Q: What does SevenNet-0 (machine-learned potential) give for ZrGeSiO6 (P2)?
A: The min. optical phonon freq. at Γ (imag. as negative) is -77.17 cm^-1.